First-principles data

gas-phase oxidative addition Ru(C2H5)Cp(CO) + Si2H6 → Ru(C2H5)(SiH3)2Cp(CO) / ωB97X-D3(BJ) / first reactant's Hirshfeld charge on ruthenium: 0.29 e / Si–Si distance of the second reactant's reacting bond: 2.33 angstrom / Si-Si Mayer bond order (reacting bond, second reactant): 0.95 / Hirshfeld atomic charge of Si at the reaction center in reactant 2: 0.2 e
gas-phase reaction RuO4 + SiF(OH)(OSiH3)2 → RuO3(OSiF(OSiH3)2)(OH), second reactant: a molecular model of a silanol beside a fluoride; surface modeled: silica / ωB97X-D3(BJ) / first reactant's Hirshfeld charge on ruthenium: 1.07 e / H–O interatomic distance for the bond undergoing reaction in the second reactant: 0.96 angstrom / Mayer bond order in reactant 2 of the H–O bond involved in the reaction: 0.93
gas-phase oxidative addition Ru(cymene) + H2O → RuH(cymene)(OH), cymene: p-cymene / ωB97X-V / first reactant's Hirshfeld charge on ruthenium: 0.19 e
gas-phase oxidative addition Ru(C2H5)Cp(CO) + SiH4 → RuH(C2H5)(SiH3)Cp(CO) / ωB97X-D3(BJ) / first reactant's Hirshfeld charge on ruthenium: 0.29 e / Si–H interatomic distance for the bond undergoing reaction in the second reactant: 1.48 angstrom / Mayer bond order in reactant 2 of the Si–H bond involved in the reaction: 0.96 / net atomic charge of Si in the second reactant from Hirshfeld analysis: 0.29 e
gas-phase oxidative addition Ru(cymene) + H2 → RuH2(cymene), cymene: p-cymene / ωB97X-V / first reactant's Hirshfeld charge on ruthenium: 0.19 e
the gas-phase oxidative addition Ru(C6H6) + NH3 → RuH(C6H6)(NH2) / ωB97X-V / first reactant's Hirshfeld charge on ruthenium: 0.20 e
Ru(dmbd)(CO)2(g) + CH4(g) → RuH(dmbd)(CH3)(CO)2(g) (oxidative addition), dmbd: 2,3-dimethylbutadiene / ωB97X-D3(BJ) / first reactant's Hirshfeld charge on ruthenium: 0.30 e / C–H interatomic distance for the bond undergoing reaction in the second reactant: 1.10 angstrom / Mayer bond order in reactant 2 of the C–H bond involved in the reaction: 1.00 / net atomic charge of C in the second reactant from Hirshfeld analysis: -0.17 e
gas-phase reaction Ru(tmm)(CO)2 + SiH3NHSiH3 → RuH(N(SiH3)2)(tmm)(CO)2, second reactant: a molecular model of an imide bridge; surface modeled: silicon nitride; tmm: trimethylenemethane / ωB97X-D3(BJ) / first reactant's Hirshfeld charge on ruthenium: 0.34 e / H–N interatomic distance for the bond undergoing reaction in the second reactant: 1.01 angstrom / Mayer bond order in reactant 2 of the H–N bond involved in the reaction: 0.91
gas-phase reaction Ru(C6H6) + C6H5OH → RuH(OC6H5)(C6H6), second reactant: a molecular model of a phenolic hydroxyl; surface modeled: an oxidised carbon mask, or a resist / ωB97X-V / first reactant's Hirshfeld charge on ruthenium: 0.20 e
gas-phase reaction Ru(chd)(CO)2 + HOSiH2OSiH2OH → RuH(OSiH2OSiH2OH)(chd)(CO)2, second reactant: a molecular model of a pair of neighbouring silanols; surface modeled: silica; chd: 1,3-cyclohexadiene / ωB97X-D3(BJ) / first reactant's Hirshfeld charge on ruthenium: 0.30 e / H–O interatomic distance for the bond undergoing reaction in the second reactant: 0.97 angstrom / Mayer bond order in reactant 2 of the H–O bond involved in the reaction: 0.93
the gas-phase reaction Ru(chd)(CO)2 + SiH3OH → RuH(OSiH3)(chd)(CO)2, second reactant: a molecular model of a lone silanol, in its smallest model; surface modeled: silica; chd: 1,3-cyclohexadiene / ωB97X-D3(BJ) / first reactant's Hirshfeld charge on ruthenium: 0.30 e / H–O interatomic distance for the bond undergoing reaction in the second reactant: 0.96 angstrom / Mayer bond order in reactant 2 of the H–O bond involved in the reaction: 0.94
gas-phase oxidative addition of H2 to Ru(CO)3 to form RuH2(CO)3 / ωB97X-D3(BJ) / first reactant's Hirshfeld charge on ruthenium: 0.20 e / H–H distance of the second reactant's reacting bond: 0.76 angstrom / H-H Mayer bond order (reacting bond, second reactant): 1.00
bimolecular gas-phase addition step NH3 + RuO4 → RuO2(NH2O)(OH) / ωB97X-D3(BJ) / first reactant's Hirshfeld charge on ruthenium: 1.07 e / H–N interatomic distance for the bond undergoing reaction in the second reactant: 1.01 angstrom / Mayer bond order in reactant 2 of the H–N bond involved in the reaction: 1.00
gas-phase reaction Ru(C2H5)Cp(CO) + SiH3OH → RuH(OSiH3)(C2H5)Cp(CO), second reactant: a molecular model of a lone silanol, in its smallest model; surface modeled: silica / ωB97X-D3(BJ) / first reactant's Hirshfeld charge on ruthenium: 0.29 e / H–O interatomic distance for the bond undergoing reaction in the second reactant: 0.96 angstrom / Mayer bond order in reactant 2 of the H–O bond involved in the reaction: 0.94
gas-phase reaction Ru(cymene) + Si(OH)(NH2)3 → RuH(OSi(NH2)3)(cymene), second reactant: a molecular model of a silanol on nitride; surface modeled: silicon nitride; cymene: p-cymene / ωB97X-V / first reactant's Hirshfeld charge on ruthenium: 0.19 e
gas-phase oxidative addition Ru(PhEt) + SiH2Cl2 → Ru(SiH2Cl)(PhEt)Cl, PhEt: ethylbenzene / ωB97X-V / first reactant's Hirshfeld charge on ruthenium: 0.20 e